* HfO₂ (amorphous, bare surface), tricarbonyl(trimethylenemethane)ruthenium adsorbed on a full inhibitor layer of aniline (bound by aniline → C6H6N* + H*; 1.7 per nm²), less one molecule per cell,, in-plane cell area 1.19 nm², pressure of the gas 10 Pa: transition-state theory on HSE06-D3(BJ)//r2SCAN+rVV10 (remark: not checked against measurements; one patch of a glass that a learned potential made; the reference layer relaxed to a lower form; with estimated vibrations) log10 of the equilibrium fractional coverage by the intact molecule, ignoring reactions (250 °C) -3.3
* bare Rh(111) slab, MoO2Cl2 adsorbed on a full inhibitor layer of aniline (bound by aniline → C6H6N* + ½ H2; 3.0 per nm²), less one molecule per cell,, in-plane cell area 0.99 nm², pressure of the gas 10 Pa: transition-state theory on rev-vdW-DF2//r2SCAN+rVV10 (remark: not checked against measurements; its electronic state is in doubt; r2SCAN+rVV10's magnetism here may be an artefact; with estimated vibrations) log10 of the equilibrium fractional coverage by the intact molecule, ignoring reactions (400 °C) 0.0
* bare W(110) slab, TaCl5 adsorbed on a full inhibitor layer of butanethiol (bound by BuSH → C4H9S* + ½ H2; 6.1 per nm²), in-plane cell area 1.48 nm², pressure of the gas 10 Pa: transition-state theory on rev-vdW-DF2//r2SCAN+rVV10 (remark: not checked against measurements; with estimated vibrations) log10 of the equilibrium fractional coverage by the intact molecule, ignoring reactions (400 °C) -9.2
* clean TiN (100) facet, bis(ethylcyclopentadienyl)ruthenium adsorbed on a full inhibitor layer of methanesulfonic acid (bound by MeSO3H → CH3SO3* + ½ H2; 5.6 per nm²), less one molecule per cell,, in-plane cell area 1.78 nm², pressure of the gas 10 Pa: transition-state theory on rev-vdW-DF2//r2SCAN+rVV10 (remark: not checked against measurements; with estimated vibrations) log10 of the equilibrium fractional coverage by the intact molecule, ignoring reactions (250 °C) -8.2
* bare Cu(110) slab, MoO2Cl2 adsorbed on a full inhibitor layer of butanethiol (bound by BuSH → C4H9S* + ½ H2; 5.6 per nm²), in-plane cell area 1.08 nm², pressure of the gas 10 Pa: transition-state theory on optB88-vdW//r2SCAN+rVV10 (remark: not checked against measurements; with estimated vibrations) log10 of the equilibrium fractional coverage by the intact molecule, ignoring reactions (400 °C) -9.6
* bare Ru(0001) slab, tetrakis(dimethylamido)hafnium adsorbed on a full inhibitor layer of butyltrihydroxysilane (bound by Si(nBu)(OH)3 → SiC4H11O3* + ½ H2; 5.1 per nm²), less one molecule per cell,, in-plane cell area 1.57 nm², pressure of the gas 10 Pa: transition-state theory on r2SCAN+rVV10 (remark: not checked against measurements; the reference layer relaxed to a lower form; with estimated vibrations) log10 of the equilibrium fractional coverage by the intact molecule, ignoring reactions (250 °C) -10.0
* bare Mo(110) slab, triisobutylaluminium adsorbed on a full inhibitor layer of aniline (bound by aniline → C6H6N* + ½ H2; 2.6 per nm²), less one molecule per cell,, in-plane cell area 1.54 nm², pressure of the gas 10 Pa: transition-state theory on r2SCAN+rVV10 (remark: not checked against measurements; with estimated vibrations) log10 of the equilibrium fractional coverage by the intact molecule, ignoring reactions (250 °C) 0.0
* amorphous SiO₂ surface with an OH density of 4.1 nm⁻², dicobalt hexacarbonyl tert-butylacetylene adsorbed on a full inhibitor layer of (dimethylamino)trimethylsilane (bound by SiMe3(NMe2) + H* → SiC3H9* + C2H7N; 2.8 per nm²), in-plane cell area 1.45 nm², pressure of the gas 10 Pa: transition-state theory on rev-vdW-DF2//r2SCAN+rVV10 (remark: not checked against measurements; one patch of a glass that a learned potential made; the slab has a lower form; with estimated vibrations) log10 of the equilibrium fractional coverage by the intact molecule, ignoring reactions (250 °C) -10.7
* hydroxylated monoclinic ZrO2(-111), with 4.5 bridging OH per nm², carrying the product of O-H* + Mo(NtBu)2(NMe2)2 → O-Mo(NtBu)2(NMe2)* + HNMe2, H2 adsorbed, 1.33 nm² cell, gas at 10 Pa: transition-state theory on rev-vdW-DF2//r2SCAN+rVV10 (remark: not checked against measurements) log10 of the equilibrium fractional coverage by the intact molecule, ignoring reactions (250 °C) -7.8
* (0001) surface of β-Si₃N₄ bearing 6.0 chlorine atoms and 6.0 NH groups per square nanometer, RuO4 adsorbed, in-plane cell area 1.50 nm², pressure of the gas 10 Pa: transition-state theory on rev-vdW-DF2//r2SCAN+rVV10 (remark: not checked against measurements) log10 of the equilibrium fractional coverage by the intact molecule, ignoring reactions (250 °C) -9.7
* disordered RuO2 layer on Ru(0001), with 3.8 OH per nm² (a model of ruthenium's native oxide), HfCl4 adsorbed on a full inhibitor layer of butanethiol (bound by BuSH + OH* → C4H9S* + H2O; 3.8 per nm²), 1.57 nm² cell, gas at 10 Pa: transition-state theory on rev-vdW-DF2//r2SCAN+rVV10 (remark: not checked against measurements; its electronic state is in doubt; one patch of a glass that a learned potential made; with estimated vibrations) log10 of the equilibrium fractional coverage by the intact molecule, ignoring reactions (250 °C) -5.2
* amorphous Al₂O₃ surface with an OH density of 7.2 nm⁻², Mo(CO)6 adsorbed on a full inhibitor layer of octylphosphonic acid (bound by OctPO3H2 → OctPO3H2*; 4.5 per nm²), less one molecule per cell,, in-plane cell area 1.11 nm², pressure of the gas 10 Pa: transition-state theory on optB88-vdW//r2SCAN+rVV10 (remark: not checked against measurements; one patch of a glass that a learned potential made; the reference layer relaxed to a lower form; the slab has a lower form; with estimated vibrations) log10 of the equilibrium fractional coverage by the intact molecule, ignoring reactions (250 °C) -5.3